Compound	Symmetry	System	Theory	Remark	Result
trigonal ordered In₀.₅Sc₀.₅N	#164	-	HISS	-	electron band mass 0.24 m₀
tetragonal FeRu₂V₅	#139	-	DFT (LDA)	doubtful: it includes the strain energy of another functional's geometry	E_f -0.26 eV/atom
trigonal MnN₂Se₂	#164	-3% biaxial strain in the (0001) plane	rev-vdW-DF2	-	calculated E_gap 0.00 eV
tetragonal AgCu₄	#84	-	DFT-PBEsol	-	E_f 0.07 eV/atom
hexagonal SeTe₂	#186	+3% uniaxial strain along [0001], other dimensions held	r2SCAN+D3(BJ)	-	electron band mass 0.13 m₀
trigonal IrMo₂O₆	#164	-	PBEsol+DMFT	not the ground state	largest screened d-shell local moment in the paramagnetic phase 1.850 μ_B; highest instantaneous on-site magnetic moment of the d electrons 2.184 μ_B
tetragonal B₄Sb₅Sc	#82	-	PET-MAD-S 1.6+D3(BJ) (machine-learned potential)	-	volume per atom 20.8 Å3/atom
triclinic Co₈P₈Se₃Te₅	#1	-1% biaxial strain in the (001) plane	GW (G0W0 from PBEsol)	-	calculated E_gap 0.88 eV